A free-standing wire, 0.42 nm across and running along [0001], of Al3Ni2 in P-3m1 (5 atoms per unit cell, composition Al3Ni2) was studied in DFT (r2SCAN) (remark: magnetic here, unlike the bulk, perhaps spuriously), where its mean change in bond length after relaxation, relative to the as-cut structure equals -3.7 % and its greatest width of the nanowire between atomic centres equals 2.3 Å.